First-principles data

r²SCAN gives the (001) face of BaCo2Si2 (space group I4/mmm) (spin-restricted) a surface energy of 0.9 J/m². r²SCAN+rVV10 gives the (11-20) surface of KNdTeSe (space group R3m) a surface energy of 0.7 J/m². r²SCAN+U+rVV10 gives the (001) surface of Cu9O8(O2) (space group P-1) a surface energy of 0.6 J/m². r²SCAN predicts that the (100) face of lanthanum niobate (space group P21/c) has a surface energy of 0.9 J/m². r²SCAN predicts that the (110) surface of YTaN2 (space group Pnma) has a surface energy of 1.8 J/m². r²SCAN+rVV10 gives the (212) face of As8In2Mg3Sn3 (space group P-42m) (remark: perhaps lowered by a distortion) a surface energy of 0.8 J/m². r²SCAN predicts that the (331) surface of Cu2P (space group Fm-3m) has a surface energy of 0.9 J/m². r²SCAN+rVV10 predicts that the (100) face of BiFO2Zn (space group P4mm) has a surface energy of 1.0 J/m². r²SCAN predicts that the (100) face of AlCu3LiO6Sb (space group C2/c) has a surface energy of 1.0 J/m². r²SCAN gives the (201) surface of Mg16Sn8Ge8AsN31 (space group P1) (remark: may be polar) a surface energy of 1.7 J/m². r²SCAN+U+rVV10 gives the (101) face of CrF6Na (space group P-1) a surface energy of 0.2 J/m². r²SCAN predicts that the (100) face of GaMn3 (space group I4/mmm) has a surface energy of 1.6 J/m². r²SCAN predicts that the (10-14) surface of Ba2SrMg2Cu2P4 (space group P-3m1) has a surface energy of 0.8 J/m². r²SCAN gives the (110) face of CaCo2Pt2 (space group I4/mmm) a surface energy of 1.2 J/m². r²SCAN predicts that the (001) face of B2PRe5 (space group I4/mcm) has a surface energy of 2.8 J/m². r²SCAN predicts that the (101) face of AuClO12Ti6 (space group C2/c) has a surface energy of 0.5 J/m².